Q: What does PBEsol give for a neutral Zn vacancy in Zr3Co2Zn [P4/mmm] (24-atom cell, from the pure elements)?
A: The formation enthalpy is 1.51 eV.

Q: What does PBEsol give for the (11-20) surface of CsCaSbBr6 [P312] (3.7 Å film)?
A: The surface energy σ is 0.18 J/m2.

Q: What does PBEsol give for a (11-20)-oriented slab of RuAgCu2 (≈8-Å-thick layer)?
A: The calculated electronic band gap is 0.00 eV.

Q: What does PBEsol give for Co2PtNiAl2 [No. 99]?
A: The DOS within ~0.2 eV of E_F is 0.830 states/eV per atom, the spin polarisation of the electronic states near the Fermi level is -40.76 %, the shear modulus (VRH average) is 94.45 GPa, the polycrystalline Young's modulus (Hill) is 245.6 GPa, the second-order elastic constant C11 is 296.7 GPa and the second-order elastic constant C12 is 139.8 GPa.

Q: What does LDA give for a sheet of Te2Se [R3m] (2 layers) (remark: doubtful)?
A: The ionization energy is 5.78 eV.

Task: estimate the r²SCAN+D3(BJ) result for La2Rh2Au [No. 127].
Answer: DOS within ~0.2 eV of E_F 0.579 states/eV per atom

Task: estimate the PBEsol result for the (11-20) surface of CaPtAs [P-6m2] (8.4 Å film).
Answer: DOS within ~0.2 eV of E_F 0.536 states/eV per atom

Q: What does r2SCAN give for Zr_{Zn} in stannite-type Cu2ZnSiTe4 (1 out of 5)?
A: The substitution energy E_sub is 0.54 eV.